Calculated properties

When a neutral Pt vacancy in Co2PtNi (I4/mmm) (36-atom cell, from the pure elements) is calculated with DFT (PBEsol), the formation energy E$_{f}$ is 2.5 eV.